DFT results

double perovskite Ba2MnWO6 (Fm-3m) was studied in r2SCAN, quasi-harmonic to first order, where its average linear CTE at 300 K (r2SCAN) equals 9.9 ppm/K, its linear thermal expansivity α averaged from 300 K to 1000 K using the r2SCAN meta-GGA equals 10.8 ppm/K, its r2SCAN-calculated mean Grüneisen constant at 300 K equals 1.60 and its αV BT (300 K, r²SCAN) equals 3.94 MPa/K.

Within r2SCAN, quasi-harmonic to first order, orthorhombic O3 Sr1 Zn2 (Cmc2_1, No. 36) is found to have an average linear CTE at 300 K (r2SCAN) of 5.1 ppm/K, a linear thermal expansivity α averaged from 300 K to 1000 K using the r2SCAN meta-GGA of 6.5 ppm/K, a r2SCAN-calculated mean Grüneisen constant at 300 K of 0.71, an αV BT (300 K, r²SCAN) of 1.71 MPa/K, a r2SCAN lattice thermal expansion coefficient (1/a)(da/dT) at 300 K of 3.1 ppm/K and an αb (300 K, r2SCAN) of -3.3 ppm/K.

Within r2SCAN, quasi-harmonic to first order, cubic iron mononitride (F-43m, No. 216) is found to have an average linear CTE at 300 K (r2SCAN) of 1.3 ppm/K, a linear thermal expansivity α averaged from 300 K to 1000 K using the r2SCAN meta-GGA of 2.51 ppm/K, a r2SCAN-calculated mean Grüneisen constant at 300 K of 0.23 and an αV BT (300 K, r²SCAN) of 0.67 MPa/K.

Heusler Fe2VAl was studied in r2SCAN, quasi-harmonic to first order, where its average linear CTE at 300 K (r2SCAN) equals 6.6 ppm/K, its linear thermal expansivity α averaged from 300 K to 1000 K using the r2SCAN meta-GGA equals 7.4 ppm/K, its r2SCAN-calculated mean Grüneisen constant at 300 K equals 1.51 and its αV BT (300 K, r²SCAN) equals 4.66 MPa/K.